Calculated properties

transition-state theory on r2SCAN+rVV10 predicts that the reaction Y(MeCp)3 → C18H20Y* + H* (by C-H scission, on the surface's metal atoms; Y(MeCp)3 = tris(methylcyclopentadienyl)yttrium) at a full inhibitor layer of aniline (bound by aniline → C6H6N* + ½ H2; 4.5 per nm²) on clean TiN(100) (1.78 nm² cell, gas at 10 Pa) (remark: not checked against measurements; a higher saddle may lie on the way; a product has no bond to the surface, and might desorb; from a constrained structure, not a true saddle; other bonds change too; with estimated vibrations) has a log10 of the rate constant of the reverse reaction in s⁻¹ at 250 °C of -1.3.
transition-state theory on HSE06-D3(BJ)//r2SCAN+rVV10 gives the reaction Ru(tmm)(CO)3 → Ru(tmm)(CO)2* + CO (Ru(tmm)(CO)3 = tricarbonyl(trimethylenemethane)ruthenium) at a full inhibitor layer of aniline (bound by aniline → aniline*; 3.3 per nm²), less one molecule per cell, on amorphous HfO2 slab terminated by 6.7 F per nm² (1.19 nm² cell, gas at 10 Pa) (remark: not checked against measurements; one patch of a glass that a learned potential made; the slab has a lower form; with estimated vibrations) an Arrhenius E_a of the reaction from the adsorbed state at 250 °C of 1.94 eV, a log10[k(250 °C)/s⁻¹] for the adsorbed precursor state reacting of -6.0, a log10 of the rate constant of the reverse reaction in s⁻¹ at 250 °C of 8.9 and a log10 of the reaction probability at 250 °C of -17.0.
transition-state theory on rev-vdW-DF2//r2SCAN+rVV10 gives the reaction Ru(tmm)(CO)3 → Ru(tmm)(CO)2* + CO* (Ru(tmm)(CO)3 = tricarbonyl(trimethylenemethane)ruthenium) at a full inhibitor layer of pinacolborane (bound by HBpin → BC6H12O2* + ½ H2; 2.5 per nm²) on Ru (0001), bare (1.57 nm² cell, gas at 10 Pa) (remark: not checked against measurements; from a constrained structure, not a true saddle; the final products' energy is unknown; the inhibitors move aside, over an unknown barrier; the top may be a constrained point on the way into the layer; with estimated vibrations) a log10(r_net / s⁻¹) per site at 150 °C, competing reactions neglected of -36.9, a log10(r_net / s⁻¹) per site at 250 °C, competing reactions neglected of -30.0 and a log10(r_net / s⁻¹) per site at 350 °C, competing reactions neglected of -25.3.
r2SCAN+rVV10 predicts that the reaction Mo(cht)(CO)3 → C10H7MoO3* + H* (by C-H scission; Mo(cht)(CO)3 = tricarbonyl(cycloheptatriene)molybdenum) at a full inhibitor layer of pyridine (bound by pyridine → C5H4N* + ½ H2; 4.7 per nm²) on W (110), bare (1.48 nm² cell) (remark: not checked against measurements; the inhibitors move aside, over an unknown barrier; the reference layer relaxed to a lower form) has an E_TS − E(separated reactants) of 2.38 eV, an activation energy E_a referenced to the adsorbed state of 3.00 eV and a shift of the transition-state energy by the inhibitor, inhibited less uninhibited surface, each at its best site of 8.49 eV.
optB88-vdW//r2SCAN+rVV10 gives the reaction C5H4N* + H2O → pyridine + OH* at a full inhibitor layer of pyridine (bound by pyridine → C5H4N* + H*; 3.8 per nm²) on bare C54-TiSi2(001) (1.57 nm² cell) (remark: r2SCAN+rVV10 missed its lab check on layers' densities and losses; the slab has a lower form) an activation energy E_a referenced to the adsorbed state of 0.74 eV and an E_TS − E(separated reactants) of 0.34 eV.
transition-state theory on optB88-vdW//r2SCAN+rVV10 gives the reaction Co(CO)3(NO) → Co(CO)2(NO)* + CO* at a full inhibitor layer of aniline (bound by aniline → C6H6N* + ½ H2; 5.4 per nm²), less one molecule per cell, on Cu (111), bare (1.48 nm² cell, gas at 10 Pa) (remark: not checked against measurements; the top may be a constrained point on the way into the layer; with estimated vibrations) an Arrhenius E_a of the reaction from the adsorbed state at 250 °C of 1.82 eV, a log10[k(250 °C)/s⁻¹] for the adsorbed precursor state reacting of -5.0, a log10 of the rate constant of the reverse reaction in s⁻¹ at 250 °C of 10.6 and a log10 of the one-way (forward) rate per site in s⁻¹ at 250 °C, with no reverse reaction of -14.8.
transition-state theory on rev-vdW-DF2//r2SCAN+rVV10 gives bis(ethylcyclopentadienyl)ruthenium adsorbed on a full inhibitor layer of bis(dimethylamino)dimethylsilane (bound by SiMe2(NMe2)2 + H* → SiC4H12N* + C2H7N; 2.0 per nm²) on amorphous MoO3 with 4.1 OH per nm² (a model of molybdenum's native oxide) (1.46 nm² cell) (remark: not checked against measurements; one patch of a glass that a learned potential made; with estimated vibrations) an Arrhenius E_a for molecular desorption at 250 °C of 0.57 eV, a log10 k_des (k_des in s⁻¹) for desorption of the intact molecule at 150 °C of 11.4 and a log10 k_des (k_des in s⁻¹) for desorption of the intact molecule at 250 °C of 12.7.
transition-state theory on r2SCAN+rVV10 predicts that MoCl5 adsorbed on a full inhibitor layer of aniline (bound by aniline → C6H6N* + ½ H2; 3.0 per nm²), less one molecule per cell, on Rh (111), bare (0.99 nm² cell, gas at 10 Pa) (remark: not checked against measurements; r2SCAN+rVV10's magnetism here may be an artefact; with estimated vibrations) has a log10 of the fractional coverage of physisorbed or chemisorbed intact molecules in equilibrium with the gas at 400 °C, not counting reactions of 0.0.
transition-state theory on rev-vdW-DF2//r2SCAN+rVV10 predicts that H2 adsorbed on amorphous TiO2 with 4.1 OH per nm², carrying the product of O-H* + Ru(cymene)(chd) → O-Ru(cymene)(chd·H)* (1.46 nm² cell, gas at 10 Pa) (remark: not checked against measurements; one patch of a glass that a learned potential made) has a log10 of the fractional coverage of physisorbed or chemisorbed intact molecules in equilibrium with the gas at 250 °C, not counting reactions of -7.9.
r2SCAN+rVV10 gives H2 adsorbed on a full inhibitor layer of butyltrihydroxysilane (bound by Si(nBu)(OH)3 → SiC4H11O3* + H*; 2.8 per nm²) on methylated amorphous SiO2 (a model of SiOCH), with 2.8 Si-CH3 and 1.4 OH per nm² (1.45 nm² cell) (remark: one patch of a glass that a learned potential made; the slab may have a lower form) a nearest-neighbour distance from the molecule's H to surface O of 2.58 Å and a net QTAIM (Bader) charge of the adsorbed species of 0.00 e.
transition-state theory on rev-vdW-DF2//r2SCAN+rVV10 predicts that the reaction Hf(NMe2)4 → C8H23HfN4* + H* (by C-H scission; Hf(NMe2)4 = tetrakis(dimethylamido)hafnium) on bare CoSi2(111), ending in a Si-Co-Si trilayer (1.10 nm² cell, gas at 10 Pa) (remark: this method missed its lab check on sticking probabilities; assumes that the H is carried off) has a log10(r_net / s⁻¹) per site at 150 °C, competing reactions neglected of -0.5.
HSE06-D3(BJ)//r2SCAN+rVV10 predicts that the reaction C2H5O* + H2O → EtOH + OH* at a full inhibitor layer of ethanol (bound by EtOH + OH* → C2H5O* + H2O; 4.5 per nm²) on hydroxylated m-ZrO2(-111), bridging OH coverage 4.5 nm⁻² (1.33 nm² cell) (remark: r2SCAN+rVV10 missed its lab check on layers' densities and losses) has a ΔE_rxn (separated reactants → adsorbed products) of -0.39 eV.
transition-state theory on ωB97M-V//r2SCAN+rVV10 predicts that the reaction Mo(NMe2)2(NMe2·H)* + H2 → MoH(NMe2)(NMe2·H)* + HNMe2 on amorphous Ta2O5 with 4.7 OH per nm², carrying the product of O-H* + Mo(NMe2)4 → O-Mo(NMe2)3* + HNMe2 (with further changes of bonds) (1.27 nm² cell, gas at 10 Pa) (remark: not checked against measurements; one patch of a glass that a learned potential made; the precursor's own reaction is doubtful; the slab has a lower form) has a log10(r_net / s⁻¹) per site at 150 °C, competing reactions neglected of -10.0, a log10(r_net / s⁻¹) per site at 250 °C, competing reactions neglected of -7.6, a log10(r_net / s⁻¹) per site at 350 °C, competing reactions neglected of -5.9 and a log10(r_net / s⁻¹) per site at 450 °C, competing reactions neglected of -4.7.
transition-state theory on optB88-vdW//r2SCAN+rVV10 gives the reaction MoOF3* + H2 → MoHF3(OH)* on amorphous WO3 with 4.1 OH·nm⁻² representing the native oxide on tungsten, following the surface reaction O-H* + MoOF4 → O-MoOF3* + HF (1.46 nm² cell, gas at 10 Pa) (remark: not checked against measurements; from a constrained structure, not a true saddle; one patch of a glass that a learned potential made; the precursor's own reaction is doubtful; the product can fall back, so it assumes a further step that takes 1 s; with estimated vibrations) a log10(r_net / s⁻¹) per site at 150 °C, competing reactions neglected of -23.1, a log10(r_net / s⁻¹) per site at 250 °C, competing reactions neglected of -20.9, a log10(r_net / s⁻¹) per site at 350 °C, competing reactions neglected of -19.3 and a log10(r_net / s⁻¹) per site at 450 °C, competing reactions neglected of -18.3.
transition-state theory on optB88-vdW//r2SCAN+rVV10 gives the reaction O-H* + ZnEt2 → O-ZnEt* + C2H6 (ZnEt2 = diethylzinc) at a full inhibitor layer of aniline (bound by aniline + OH* → C6H6N* + H2O; 4.5 per nm²), less one molecule per cell, on amorphous Al2O3 surface bearing 7.2 OH groups per nm² (1.11 nm² cell, gas at 10 Pa) (remark: not checked against measurements; crowded by its periodic images; one patch of a glass that a learned potential made; the slab has a lower form; with estimated vibrations) a log10(r_net / s⁻¹) per site at 150 °C, competing reactions neglected of -5.3, a log10(r_net / s⁻¹) per site at 250 °C, competing reactions neglected of -4.7 and a log10(r_net / s⁻¹) per site at 350 °C, competing reactions neglected of -4.2.
transition-state theory on optB88-vdW//r2SCAN+rVV10 predicts that the reaction Ru(cymene)(chd·H)* + H2 → RuH(cymene)(chd·H)* + H* (with that H on an atom that held the fragment) on β-Si3N4(0001) with 6.0 OH and 6.0 NH per nm², carrying the product of O-H* + Ru(cymene)(chd) → O-Ru(cymene)(chd·H)* (1.50 nm² cell, gas at 10 Pa) (remark: not checked against measurements; a by-product's leaving isn't counted; a lower path may exist; a product has no bond to the surface, and might desorb; other bonds change too; the product can fall back, so it assumes a further step that takes 1 s; the slab has a lower form; with estimated vibrations) has a log10(r_net / s⁻¹) per site at 150 °C, competing reactions neglected of -7.7, a log10(r_net / s⁻¹) per site at 250 °C, competing reactions neglected of -6.0, a log10(r_net / s⁻¹) per site at 350 °C, competing reactions neglected of -6.4 and a log10(r_net / s⁻¹) per site at 450 °C, competing reactions neglected of -6.8.
r2SCAN+rVV10 gives the reaction Si-H* + RuO4 → Si-(RuO4·H)* on Si(100)-(2×1), with one NH2 and one H on each dimer, and every NH2 on the same side of the row (1.18 nm² cell) (remark: not checked against measurements) a reaction energy before product desorption, relative to the separated reactants, with the surface annealed of -4.33 eV.
transition-state theory on r2SCAN+rVV10 predicts that the reaction Hf(NMe2)4 → Hf(NMe2)3* + NMe2* (Hf(NMe2)4 = tetrakis(dimethylamido)hafnium) at a full inhibitor layer of acetic acid (bound by AcOH → C2H3O2* + ½ H2; 7.2 per nm²) on Pt (111), bare (1.67 nm² cell, gas at 10 Pa) (remark: not checked against measurements; a surface atom is drawn up, over an unknown barrier; from a constrained structure, not a true saddle; the final products' energy is unknown; the inhibitors move aside, over an unknown barrier; with estimated vibrations) has a log10(r_net / s⁻¹) per site at 150 °C, competing reactions neglected of -33.0, a log10(r_net / s⁻¹) per site at 250 °C, competing reactions neglected of -28.1 and a log10(r_net / s⁻¹) per site at 350 °C, competing reactions neglected of -24.8.